{"formula": "Cu1 Fe3", "sg": "Cmcm", "xc": "GGA-PBEsol", "cell volume per atom [Å3/atom]": 11.2}
{"formula": "carbon diselenide", "sg": "P4₂/mnm", "case": "applied [110]–[001] shear of +0.75%", "xc": "HSEsol", "calculated direct band gap [eV]": 3.213}
{"formula": "Al1 La1 Mg1 O4", "sg": "Aem2", "xc": "r²SCAN", "cell volume per atom [Å3/atom]": 13.1}
{"formula": "AsAl4B3N8", "sg": "P3m1", "xc": "HSE06+D3(BJ)", "calculated direct band gap [eV]": 1.863}
{"formula": "C4H3N3", "sg": "Pc", "xc": "RS-DDH", "calculated energy gap [eV]": 7.04}
{"formula": "Pd6MnNiS8", "sg": "P2/m", "case": "+1% uniaxial strain along [100], other dimensions held", "xc": "GGA-PBEsol", "magnetic moment [μB/atom]": 0.23}
{"formula": "Bi1 Ca1 Cu1", "sg": "P4/nmm", "xc": "GGA-PBEsol", "remark": "without LO-TO splitting", "maximum zone-center phonon frequency (no LO-TO splitting) [1/cm]": 179}
{"formula": "Mg1 Ni5", "sg": "Cmmm", "xc": "rVV10", "lowest ω_opt(Γ) (< 0 if imaginary) [1/cm]": 158.8}